According to PBE+D3(BJ), trigonal HfTe2 (hafnium ditelluride) (P-3m1) (uniaxial strain ∥ [0001]: -1.2%) has a V/N of 28.3 Å3/atom.

According to PET-OMat-S (machine-learned potential), Al4NPSb2 (R3m) has a minimum optical phonon frequency ω_min at the Γ point (imaginary modes negative) of 33.65 cm⁻¹.